Compound & Space group & Case & Theory & Result \\
\hline
ordered HfW0.5Mo1.5N3 & P3m1 & +1.6% uniaxial strain along [0001], other dimensions held & r²SCAN & mean distance to the nearest neighbour 2.218 Å; shortest distance from W to its first shell of neighbours 2.204 Å; longest distance from W to its first shell of neighbours 2.213 Å \\
Pb2SnTiO6 & P4/mmm & - & GGA-PBE & mean distance to the nearest neighbour 2.164 Å; lattice constant a 5.707 Å; lattice constant c 4.058 Å \\